Computed values

Crystal; Symmetry; Functional; Stiffness matrix element C44 [GPa]; Stiffness matrix element C55 [GPa]; Stiffness matrix element C66 [GPa]; Stiffness matrix element C15 [GPa]; Stiffness matrix element C25 [GPa]; Stiffness matrix element C35 [GPa]
monoclinic LaCaBa₂S₄; P2/m; r2SCAN+rVV10; 48.2; 47.0; 34.0; -16.6; 16.8; 0.0